La₂InGa₃Al₄ in Amm2, +0.8% uniaxial deformation along [001] by SevenNet-l3i5 (machine-learned potential) (remark: without LO-TO splitting) → top zone-centre optical mode 269 cm^-1
ZrIrCoAl in F-43m, -1.2% biaxial strain in the (001) plane by MACE-MPA-0 (machine-learned potential) → strain energy E_s 1.844 meV atom⁻¹, average in-plane normal stress (+ tensile, − compressive) -1.520 GPa